- NaBS₂ (R3m, rhombohedral): DFT (PBE) formation energy -0.31 eV/atom
- AuIn₂Sb₂ (P-1, triclinic), under biaxial strain of -1.5% in the (001) plane: DFT (PBEsol) density of states within about 0.2 eV of the Fermi level 0.384 states/eV per atom, energy relative to the unstrained cell 3.423 meV/atom, mean in-plane stress, positive in tension -1.788 GPa
- VPtTe₄ (P2/m, monoclinic), uniaxially strained by -2.4% along [100]: DFT-LDA density of states within about 0.2 eV of the Fermi level 0.695 states/eV per atom, spin polarisation near the Fermi level 45.28 %, largest spin moment on one atom 1.431 μB
- GaAlN₂ (P3m1, trigonal): PBE+D2 calculated band gap 2.76 eV
- ScYLu₂O₆ (R32, rhombohedral), at a pressure of 6 GPa: DFT (PBEsol) change in volume -3.896 %
- CdSnO₃ (C2/m, monoclinic): DFT (PBEsol) mean distance from the Cd site to its 4 nearest neighbours 2.205 Å
- CdZn₄S₅ (I-4m2, tetragonal), under biaxial strain of +3% in the (110) plane: DFT (PBE) lattice constant a 3.893 Å, lattice constant c 28.72 Å, density 4.084 g/cm³, mean distance to the nearest neighbour 2.402 Å, shortest distance from Cd to its first shell of neighbours 2.565 Å, longest distance from Cd to its first shell of neighbours 2.565 Å
- SrRuO₃ (Imma, orthorhombic): DFT (PBE) (remark: doubtful: it includes the strain energy of another functional's geometry) formation energy -1.90 eV/atom
- ZnGaAl (P4mm, tetragonal): DFT (PBE) formation energy 0.07 eV/atom
- Cd₂SSe (P4/mmm, tetragonal), uniaxially strained by -0.8% along [001]: PBEsol+SOC lowest optical phonon at the zone centre (negative if imaginary) 36.37 cm⁻¹
- Cd₅ZnS₅Se (P2, monoclinic), +3% strain along [001], no Poisson relaxation: DFT (PBEsol) electron effective mass 0.10 m_e
- fct FePt: MEAM (force field) (remark: without LO-TO splitting) highest zone-center phonon 224 cm-1
- Si₂C₃ (I-4m2, tetragonal): DFT-LDA hole mass (harmonic mean over directions) 0.569 m_e
- La₂ScFeO₆ (P-6m2, hexagonal): SevenNet-0 (machine-learned potential) (remark: not the ground state; without LO-TO splitting) highest zone-center phonon 675 cm-1
- SrPbHfTiO₆ (Pmm2, orthorhombic): DFT (PBE) (remark: doubtful) electron effective mass 0.80 m_e
- Sb (P4/mmm): MACE-MPA-0 (machine-learned potential) highest zone-centre vibration of the computed cell 44.43 cm⁻¹
- Pb₇S₄Se₃ (R-3m, rhombohedral), ordering with R-3m symmetry, 14% of pairs unlike: AM05 formation energy -0.52 eV/atom
- MgCo₆Ga₆ (P6/mmm, hexagonal): SevenNet-l3i5 (machine-learned potential) lowest optical phonon at the zone centre (negative if imaginary) 45.31 cm⁻¹
- trigonal Te (P3121): PBE+D3(BJ) lattice constant a 4.297 Å, lattice constant c 5.958 Å, density 6.670 g/cm³, mean distance to the nearest neighbour 2.936 Å, shortest distance from Te to its first shell of neighbours 2.936 Å, longest distance from Te to its first shell of neighbours 2.936 Å [experiment: a = 4.457, c = 5.927 Å (hexagonal), density 6.24 g/cm³ (hexagonal-rhombohedral, metallic)]
- LaYCo₄P₄ (C2/m, monoclinic), +2% biaxial (001) strain at constant perpendicular cell length: DFT (PBE) density of states within about 0.2 eV of the Fermi level 0.465 states/eV per atom, spin polarisation near the Fermi level 5.46 %, largest spin moment on one atom 0.793 μB, mean in-plane stress, positive in tension 5.501 GPa
- TaNb₂C₃ (R32, rhombohedral), uniaxially strained by +3% along [0001]: DFT (PBEsol) lowest optical phonon at the zone centre (negative if imaginary) 154.7 cm⁻¹
- NaGd₃GeS₇ (P6₃, hexagonal): PBE+U lattice constant a 10.07 Å, lattice constant c 5.878 Å [experiment: a = 9.865, c = 5.801 Å (hexagonal, single crystal)]
- MnAs (P6₃/mmc, hexagonal), starting from the wurtzite structure: PET-OMat-S (machine-learned potential) (remark: not the ground state) formation energy -0.03 eV/atom [experiment: formation enthalpy -13.7 kcal/mol (298 K)]
- B1 LaAs, uniaxially strained by +1% along [111]: revPBE+D3(BJ) lowest optical phonon at the zone centre (negative if imaginary) 140.9 cm⁻¹